monoclinic Li3Ta3OS2F12 (space group #9) by r²SCANh → energy of formation -3.09 eV/atom
triclinic MgTiV2O8 (space group #2) by r²SCAN+U → energy of formation -2.69 eV/atom